CaHgO2 (calcium mercury oxide) (P6_3/mmc) was studied in SOGGA, where its mean electronic relative permittivity equals 4.238, its long-wavelength refractive index (mean over directions) equals 2.058 and its birefringence (extraordinary less ordinary index) equals 0.305.
A (10-10) film of Mg-Y-Zn-Al compound Mg3Y3Zn2Al (thickness ≈ 13 Å, indices referred to the ordered cell, La substituted for the outermost Y) was studied in PBEsol, where its density of states within about 0.2 eV of the Fermi level equals 0.654 states/eV per atom.
The (10-10) face of Nb6CN2 (P-31m) (4.6 Å slab) was studied in HSE06, where its calculated band gap equals 0.00 eV.
The (010) face of ScMoB2 (scandium molybdenum boride) (Amm2) (4.9 Å slab) was studied in MACE-MPA-0 (machine-learned potential), where its surface energy equals 2.63 J/m².
Within PBEsol, the Fe-Ni-Ga compound Fe4NiGa2 (R-3m) is found to have a density of states within about 0.4 eV of the Fermi level of 0.555 states/eV per atom, a spin polarisation near the Fermi level of 4.16 % and a largest spin moment on one atom of 2.209 μB.
Within PBEsol, the Ba-Ni-Ga compound BaNi2Ga2 (I4/mmm) is found to have a volume of 18.3 Å³ per atom.
Within PBEsol, the (10-10) face of Fe-Co-Pt compound Fe3Co2Pt (P-3m1) (10.5 Å slab) is found to have a net magnetic moment of 2.05 μB per atom.
Within HSE06, a neutral boron-on-nickel antisite defect in ScIr2NiB (scandium iridium nickel boride) (P4/mmm) (supercell size: 30 atoms) is found to have a density of states within about 0.4 eV of the Fermi level of 0.195 states/eV per atom.
Within HSEsol, the (001) face of orthorhombic LuAlO3 (7.6 Å slab) is found to have an ionization potential of 7.21 eV.
Within r2SCAN, TiSi (titanium silicide) (Cmmm) is found to have a lattice constant a of 3.655 Å, a lattice constant b of 4.134 Å and a lattice constant c of 3.805 Å.
Sr2TiNbB8 (strontium titanium niobium boride) (Immm) was studied in PET-OMat-S (machine-learned potential), where its formation energy equals -0.41 eV per atom.
Within PBEsol, HgZn2Se2Te (P3m1) is found to have a bulk modulus of 54 GPa.
Within vdW-DF, vanadium replacing mercury (site 2 of 4) in Hg8STe7 (Fmm2) (1 in every 16 substituted) (remark: doubtful: it includes the strain energy of another functional's geometry) is found to have a substitution energy of 0.37 eV.
Neutral interstitial argon in Sc8SnSb5 (scandium tin antimonide) (I-4) (supercell size: 28 atoms) was studied in r2SCAN+rVV10+SOC, where its density of states within about 0.4 eV of the Fermi level equals 0.826 states/eV per atom.
Within PBEsol, Ge3Si3C2 (Pm) is found to have a volume of 16.1 Å³ per atom.
Within HSE12s, the Ba-In-Sn compound Ba3In2Sn3 (Cmcm) is found to have a density of states within about 0.4 eV of the Fermi level of 0.299 states/eV per atom.
Tin replacing iron (next to 2 Fe and 6 Si) in Fe2Si (iron silicide) (P-3m1) (1 in every 24 substituted) was studied in PBEsol, where its density of states within about 0.4 eV of the Fermi level equals 0.719 states/eV per atom, its spin polarisation near the Fermi level equals 6.88 %, its net spin moment of the cell equals 25.9 μB and its largest spin moment on one atom equals 2.577 μB.
Within PBEsol, the (001) surface of RhCo3Ni2Al6 (C2/m) (18.3 Å film) is found to have a work function of 4.95 eV.
Within LDA, platinum replacing silver (site 2 of 3) in Ag-Cu compound Ag5Cu4 (C2/m) (1 in every 20 substituted) is found to have a density of states within about 0.4 eV of the Fermi level of 0.299 states/eV per atom.
The (100) face of Ca-Ir-In compound Ca2Ir2In (P4/mbm) (13.7 Å slab) was studied in HSE06, where its work function equals 2.84 eV.
Within HSE06, the (010) surface of HNiOCl (R3m) (9.7 Å film) (remark: doubtful: it includes the strain energy of another functional's geometry) is found to have a surface energy of 0.30 J/m².
Manganese replacing iron in L10 NiFe (P4/mmm) (1 in every 16 substituted) was studied in PBEsol, where its density of states within about 0.4 eV of the Fermi level equals 0.907 states/eV per atom, its spin polarisation near the Fermi level equals -10.85 %, its net spin moment of the cell equals 49.84 μB and its largest spin moment on one atom equals 2.581 μB.
Se substituting for Mg in Mg2C (Fm-3m) (2.5% Se) was studied in DD-r2SCANH, where its calculated widest gap near the Fermi level equals 1.493 eV and its calculated gap between filled and empty levels equals 1.493 eV.
Within r2SCAN, Ca3AuIn3SiGe (P-6) is found to have a formation energy of -0.64 eV per atom.
Within LDA, mercury replacing zinc (site 4 of 7) in CdZn7S8 (cadmium zinc sulfide) (Pm) (1 in every 14 substituted) (remark: doubtful: it includes the strain energy of another functional's geometry) is found to have a substitution energy of 1.17 eV.
Within PBEsol, a (100) film of FeIrB (iron iridium boride) (thickness ≈ 8 Å, indices referred to the ordered cell, Mn substituted for the outermost Fe) is found to have a density of states within about 0.2 eV of the Fermi level of 0.569 states/eV per atom, a spin polarisation near the Fermi level of -36.03 % and a largest spin moment on one atom of 3.586 μB.
A neutral chromium interstitial in AuInCr4S8 (gold indium chromium sulfide) (F-43m) (supercell size: 28 atoms) was studied in LAK (remark: doubtful: the moment doesn't fit the electron count, so bands are partly filled on this k-mesh), where its net spin moment of the cell equals 29.2 μB and its largest spin moment on one atom equals 3.832 μB.
Within r2SCAN, a neutral titanium-on-iron antisite defect in TiFe3C (titanium iron carbide) (Pm-3m) (supercell size: 35 atoms) is found to have a density of states within about 0.4 eV of the Fermi level of 0.604 states/eV per atom.
Zinc replacing cobalt (13-fold site) in Ti-Co-Pd compound Ti5Co4Pd (P4/mmm) (1 in every 16 substituted) was studied in PBEsol, where its lattice constant a equals 2.925 Å, its lattice constant c equals 15.55 Å, its mean distance from the doped site to its 13 nearest neighbours equals 2.743 Å and its change in volume per atom equals 0.762 %.
Within optPBE-vdW, neutral interstitial carbon in Mg-In-Ga compound Mg6In2Ga (P-62m) (27-atom supercell, referenced to the pure elements) (remark: doubtful: it includes the strain energy of another functional's geometry) is found to have a formation energy of 1.78 eV.
Within HSEsol, a neutral Al-on-In antisite in Li2InAlSe4 (I-42m) (40-atom cell) is found to have a calculated widest gap near the Fermi level of 2.488 eV and a calculated gap between filled and empty levels of 2.488 eV.
Ag2ZnCoTeO6 (C2) was studied in PBEsol, where its net magnetic moment equals 0.27 μB per atom.